{"compound": "amorphous SiO2 with 4.1 OH per nm²", "system": "O atom (in a molecule with no bond to the surface; bonded to C; one of 3 alike) of intact adsorbed tricarbonyl(1,3-cyclohexadiene)ruthenium, coverage 0.69 per nm²", "method": "HSE06 ΔSCF on r2SCAN+rVV10 geometries", "remark": "its lab check passed, but had no case like this; one small patch, and a learned potential made the glass; the surface is metastable, as it has a lower form", "O 1s XPS peak position on a binding-energy scale zeroed at the adsorbate-free surface's vacuum level and calibrated with one measured line [eV]": 538.78, "ΔE_B(O 1s) relative to the substrate line [eV]": 0.61}
{"compound": "bare monoclinic-phase HfO₂ (001) substrate", "system": "O atom (bonded to H and C, and to Hf of the surface; donating an H bond to O) of intact adsorbed acetylacetone (enol), coverage 0.95 per nm²", "method": "PBEsol ΔSCF on r2SCAN+rVV10 geometries", "remark": "its lab check passed, but had no case like this; the surface is metastable, as it has a lower form; at best metastable, as a reacted form is lower; a bond of the surface opens", "O 1s XPS peak position on a binding-energy scale zeroed at the adsorbate-free surface's vacuum level and calibrated with one measured line [eV]": 538.49, "ΔE_B(O 1s) relative to the substrate line [eV]": 2.31}
{"compound": "amorphous Al2O3 with 7.2 OH per nm²", "system": "surface O atom (bonded to H and Al, and to Zn of the adsorbate; 0.2 Å below the adsorbate-free surface's top heavy atom) beside reacted ZnEt2 (split into C2H5Zn (on O) and C2H5 (on Al)), coverage 0.45 per nm²", "method": "PBEsol ΔSCF on r2SCAN+rVV10 geometries", "remark": "its lab check passed, but had no case like this; one small patch, and a learned potential made the glass; the surface is metastable, as it has a lower form; other products may be lower", "O 1s XPS peak position on a binding-energy scale zeroed at the adsorbate-free surface's vacuum level and calibrated with one measured line [eV]": 537.16, "ΔE_B(O 1s) relative to the substrate line [eV]": 1.12}